We ran r2SCAN+U on V4NiCuO12 (No. 2) (temperature: 600) (remark: without scattering by spins) and found that its lattice thermal conductivity in its best direction at 600 K by the Boltzmann equation in r2SCAN+U is 3.54 W/(m K), its mean lattice thermal conductivity with one isotope of each element at 600 K by the Boltzmann equation in r2SCAN+U is 2.58 W/(m K), its lattice thermal conductivity along a at 600 K by the Boltzmann equation in r2SCAN+U is 2.36 W/(m K), its lattice thermal conductivity along b at 600 K by the Boltzmann equation in r2SCAN+U is 3.52 W/(m K) and its lattice thermal conductivity along c at 600 K by the Boltzmann equation in r2SCAN+U is 2.21 W/(m K).